Calculations on a (100)-oriented surface of Zr₂V₃Si₄ (No. 14) with RPBE (remark: on (100), C next to Si, V and Zr, O to V and Zr, at a higher saddle than the lowest, with the bond at 1.78 Å) yield a RPBE transition-state energy for CO dissociation of 0.13 eV.